Calculations on Cu at the Σ3 (111)[1-10] symmetric tilt grain boundary in bcc W (interstitial occupancy, solute areal density of 2.87×10¹⁴ cm⁻²) with r²SCAN + Landauer transport (remark: this method missed its lab check on pure metals' clean boundaries; may not be converged) yield an added area-specific resistance vs. the undoped boundary of -0.28 fΩ m², a RA of 1.19 fΩ m², an average probability of electron reflection of 50.2 % and a Landauer G/A of 0.4208 ×10¹⁵ S/m².

Calculations on the molybdenum-containing Σ = 3 (112)[1-10] symmetrical tilt boundary in face-centred cubic Ir (substitutional solute on the Ir site, 1.38 atoms nm⁻²) with LAK + Landauer transport (remark: the same calculation in r2SCAN missed its lab check on pure metals' clean boundaries; the solute hardly binds there; the solute's site lies off the boundary plane; may not be converged) yield an added area-specific resistance vs. the undoped boundary of 0.054 fΩ m², a RA of 0.657 fΩ m², an average probability of electron reflection of 56.3 % and a Landauer G/A of 0.8570 ×10¹⁵ S/m².

With PBEsol + Landauer transport, we obtain for Mn at the Σ19 (331)[1-10] symmetric tilt grain boundary in fcc Cu (substitutional solute on the Cu site, 0.9 atoms nm⁻²) (remark: the same calculation in r2SCAN missed its lab check on pure metals' clean boundaries; the functionals differ widely on the added resistance; what a magnetic solute adds depends strongly on the functional; may not be converged) an added area-specific resistance vs. the undoped boundary of 0.035 fΩ m², a RA of 0.287 fΩ m², an average probability of electron reflection of 24.9 % and a Landauer G/A of 0.8687 ×10¹⁵ S/m².

Calculations on substitutional Mn on the Ru site at the Σ5(210)[001] symmetric tilt grain boundary of CsCl-type RuAl (with 2.51 solute atoms per square nanometre) with r²SCAN + Landauer transport (remark: this method missed its lab check on pure metals' clean boundaries; what a magnetic solute adds depends strongly on the functional; may not be converged) yield an added area-specific resistance vs. the undoped boundary of 0.34 fΩ m², a RA of 2.15 fΩ m², an average probability of electron reflection of 74.2 % and a Landauer G/A of 0.3451 ×10¹⁵ S/m².